r2SCAN+rVV10 predicts that C₁₂H₈I₄N₂O₂Ru in P1̄, #2 has a 2p orbital population per C atom (occupied states) of 2.5, a centroid of the occupied C 2p PDOS (E_VBM = 0) of -5.73 eV, a 2p orbital population per O atom (occupied states) of 4.4, a centroid of the occupied O 2p PDOS (E_VBM = 0) of -6.77 eV, a 5p orbital population per I atom (occupied states) of 5.2 and a centroid of the occupied I 5p PDOS (E_VBM = 0) of -1.64 eV.
r2SCAN predicts that BaPdIn4 in Cmcm has a 5p orbital population per In atom (occupied states) of 2.1 and an occupied In 5p band centre relative to E_F of -2.60 eV.
r2SCAN gives Ti₂FeSb in P2₁/m, #11 a 5p orbital population per Sb atom (occupied states) of 3.9 and an occupied Sb 5p band centre relative to E_F of -4.22 eV.
r2SCAN predicts that BaLa₂Ni₉ in R3̄m, #166 has a 5p orbital population per Ba atom (occupied states) of 5.8, an occupied Ba 5p band centre relative to E_F of -13.05 eV, a 5d orbital population per La atom (occupied states) of 2.6, an occupied La 5d band centre relative to E_F of -2.77 eV, a 4f orbital population per La atom (occupied states) of 0.3 and an occupied La 4f band centre relative to E_F of -1.82 eV.
r2SCAN predicts that Sc₅Ge₃C in P6₃/mcm, #193 has a 3d orbital population per Sc atom (occupied states) of 1.8, an occupied Sc 3d band centre relative to E_F of -2.02 eV, a 4s orbital population per Ge atom (occupied states) of 1.5, an occupied Ge 4s band centre relative to E_F of -8.42 eV, a 4p orbital population per Ge atom (occupied states) of 3.3 and an occupied Ge 4p band centre relative to E_F of -2.25 eV.
r2SCAN+U predicts that CsRb₂NpF₈ in I4̄m2, #119 has a 5p orbital population per Cs atom (occupied states) of 5.9, a centroid of the occupied Cs 5p PDOS (E_VBM = 0) of -5.11 eV, a 4p orbital population per Rb atom (occupied states) of 6.0, a centroid of the occupied Rb 4p PDOS (E_VBM = 0) of -7.82 eV, a 6d orbital population per Np atom (occupied states) of 1.2 and a centroid of the occupied Np 6d PDOS (E_VBM = 0) of -3.44 eV.
r2SCAN gives ScRhIr2B in P4/mmm a 3d orbital population per Sc atom (occupied states) of 1.7, an occupied Sc 3d band centre relative to E_F of -2.86 eV, a 4d orbital population per Rh atom (occupied states) of 8.2, an occupied Rh 4d band centre relative to E_F of -3.06 eV, a 5d orbital population per Ir atom (occupied states) of 7.9 and an occupied Ir 5d band centre relative to E_F of -3.32 eV.
r2SCAN predicts that Y₄RhCu₃ in Pmm2, #25 has a 4d orbital population per Y atom (occupied states) of 2.1, an occupied Y 4d band centre relative to E_F of -1.96 eV, a 4d orbital population per Rh atom (occupied states) of 8.5, an occupied Rh 4d band centre relative to E_F of -2.40 eV, a 3d orbital population per Cu atom (occupied states) of 9.7 and an occupied Cu 3d band centre relative to E_F of -3.35 eV.
r2SCAN predicts that WMoCo₂P₄ in P6̄m2, #187 has a 3p orbital population per P atom (occupied states) of 3.5 and an occupied P 3p band centre relative to E_F of -4.97 eV.
r2SCAN+U gives 15R-barium manganese trioxide a 5p orbital population per Ba atom (occupied states) of 5.9, a centroid of the occupied Ba 5p PDOS (E_VBM = 0) of -10.48 eV, a 3d orbital population per Mn atom (occupied states) of 4.8, a centroid of the occupied Mn 3d PDOS (E_VBM = 0) of -3.63 eV, a 2p orbital population per O atom (occupied states) of 5.1 and a centroid of the occupied O 2p PDOS (E_VBM = 0) of -2.18 eV.
r2SCAN predicts that Ac₃Ga₅SnO₁₄ in P321, #150 has a 2p orbital population per O atom (occupied states) of 4.9 and a centroid of the occupied O 2p PDOS (E_VBM = 0) of -1.66 eV.
r2SCAN+rVV10 predicts that Ni₂SnTe₂ in P6₃/mmc, #194 has a 3d orbital population per Ni atom (occupied states) of 8.9, an occupied Ni 3d band centre relative to E_F of -2.08 eV, a 5s orbital population per Sn atom (occupied states) of 1.6, an occupied Sn 5s band centre relative to E_F of -7.52 eV, a 5p orbital population per Sn atom (occupied states) of 2.7 and an occupied Sn 5p band centre relative to E_F of -3.60 eV.
r2SCAN gives Na4LiNp3N8 in R-3m a 6d orbital population per Np atom (occupied states) of 2.0, a centroid of the occupied Np 6d PDOS (E_VBM = 0) of -3.15 eV, a 5f orbital population per Np atom (occupied states) of 3.8, a centroid of the occupied Np 5f PDOS (E_VBM = 0) of -1.50 eV, a 2p orbital population per N atom (occupied states) of 3.8 and a centroid of the occupied N 2p PDOS (E_VBM = 0) of -2.27 eV.
r2SCAN gives ScPt₅Sb in P4/mmm, #123 a 3d orbital population per Sc atom (occupied states) of 1.8, an occupied Sc 3d band centre relative to E_F of -3.47 eV, a 5d orbital population per Pt atom (occupied states) of 9.0, an occupied Pt 5d band centre relative to E_F of -3.61 eV, a 5s orbital population per Sb atom (occupied states) of 1.6 and an occupied Sb 5s band centre relative to E_F of -10.90 eV.
r2SCAN+rVV10 gives HgSO₄·3H₂O in Cc, #9 a 5d orbital population per Hg atom (occupied states) of 9.9, a centroid of the occupied Hg 5d PDOS (E_VBM = 0) of -4.39 eV, a 1s orbital population per H atom (occupied states) of 0.4, a centroid of the occupied H 1s PDOS (E_VBM = 0) of -7.17 eV, a 3p orbital population per S atom (occupied states) of 1.2 and a centroid of the occupied S 3p PDOS (E_VBM = 0) of -6.01 eV.
r2SCAN+U predicts that Ca2V3O8 in P63 has a 3d orbital population per V atom (occupied states) of 2.9, a centroid of the occupied V 3d PDOS (E_VBM = 0) of -3.39 eV, a 2p orbital population per O atom (occupied states) of 5.0 and a centroid of the occupied O 2p PDOS (E_VBM = 0) of -3.45 eV.
r2SCAN+rVV10 predicts that FrPd₂Sb in Pmmn, #59 has a 4d orbital population per Pd atom (occupied states) of 9.4, an occupied Pd 4d band centre relative to E_F of -2.85 eV, a 5s orbital population per Sb atom (occupied states) of 1.6, an occupied Sb 5s band centre relative to E_F of -9.95 eV, a 5p orbital population per Sb atom (occupied states) of 3.6 and an occupied Sb 5p band centre relative to E_F of -3.23 eV.
r2SCAN+U predicts that BaLaFeTiO₆ in F4̄3m, #216 has a 3d orbital population per Fe atom (occupied states) of 5.6, a centroid of the occupied Fe 3d PDOS (E_VBM = 0) of -5.53 eV, a 3d orbital population per Ti atom (occupied states) of 1.9, a centroid of the occupied Ti 3d PDOS (E_VBM = 0) of -3.27 eV, a 2p orbital population per O atom (occupied states) of 5.1 and a centroid of the occupied O 2p PDOS (E_VBM = 0) of -2.27 eV.
r2SCAN gives Cs₄OsO₆ in R3̄c, #167 a 5p orbital population per Cs atom (occupied states) of 5.9, a centroid of the occupied Cs 5p PDOS (E_VBM = 0) of -7.18 eV, a 5d orbital population per Os atom (occupied states) of 4.6, a centroid of the occupied Os 5d PDOS (E_VBM = 0) of -4.90 eV, a 2p orbital population per O atom (occupied states) of 4.9 and a centroid of the occupied O 2p PDOS (E_VBM = 0) of -1.65 eV.
r2SCAN gives BaAg(SeO₃)₂ in C2/c, #15 a 2p orbital population per O atom (occupied states) of 5.0 and a centroid of the occupied O 2p PDOS (E_VBM = 0) of -3.09 eV.
r2SCAN predicts that Ni5Ir3 in Cmmm has a 3d orbital population per Ni atom (occupied states) of 8.8, an occupied Ni 3d band centre relative to E_F of -2.13 eV, a 5d orbital population per Ir atom (occupied states) of 8.0 and an occupied Ir 5d band centre relative to E_F of -3.69 eV.
r2SCAN predicts that BaAgMgF₇ in P2₁/c, #14 has a 4d orbital population per Ag atom (occupied states) of 8.9, a centroid of the occupied Ag 4d PDOS (E_VBM = 0) of -3.49 eV, a 5p orbital population per Ba atom (occupied states) of 6.0, a centroid of the occupied Ba 5p PDOS (E_VBM = 0) of -9.03 eV, a 2p orbital population per F atom (occupied states) of 5.7 and a centroid of the occupied F 2p PDOS (E_VBM = 0) of -2.19 eV.
r2SCAN predicts that Ti₃Mn₈In in Cm, #8 has a 5p orbital population per In atom (occupied states) of 2.9 and an occupied In 5p band centre relative to E_F of -3.17 eV.
r2SCAN gives La4AgGa in P4/mcc a 4s orbital population per Ga atom (occupied states) of 1.1, an occupied Ga 4s band centre relative to E_F of -5.87 eV, a 4p orbital population per Ga atom (occupied states) of 2.0 and an occupied Ga 4p band centre relative to E_F of -1.55 eV.